Computed values

We ran r²SCAN+U on monoclinic uranium oxide U2O5 (space group C2/m, #12) and found that its net magnetization is 0.00 μB/atom.
We ran HSEsol on cubic cesium sodium indium chloride Cs2NaInCl6 (space group Fm-3m, #225) and found that its net magnetization is 0.00 μB/atom.
We ran PBEsol on monoclinic KLiSi2O5 (space group P21, #4) and found that its net magnetization is 0.00 μB/atom.
When tetragonal barium iron fluoride Ba2FeF6 (space group I4/mmm, #139) is calculated with r²SCAN+U, the net magnetization is 0.00 μB/atom.